Calculated properties

Q: What does DFT-HSE06 give for Ba2ZnO3 [Immm]?
A: The calculated band gap is 2.18 eV.

Task: estimate the r²SCAN+rVV10 result for CuTaTe2 [P2_1/m].
Answer: calculated band gap 0.00 eV

Q: What does DFT-HSE06 give for Tl3AlF6 (thallium hexafluoroaluminate) [I4/m]?
A: The calculated band gap is 4.51 eV.

Q: What does DFT-r2SCAN give for Hg4In3Ga5S16 [I-4]?
A: The calculated band gap is 1.83 eV.

Task: estimate the DD-r²SCANH with spin-orbit coupling result for CaAl2ThO6 [Pmc21].
Answer: calculated band gap 7.59 eV

Q: What does DFT-HSE06 give for Y2CAt2 [R-3m]?
A: The calculated band gap is 0.77 eV.

Task: estimate the DFT-HSE06 result for Rb2SnI2Cl2 [I4/mmm].
Answer: calculated band gap 1.90 eV

Task: estimate the DFT-r2SCAN result for CrFeB2 [Amm2].
Answer: calculated band gap 0.00 eV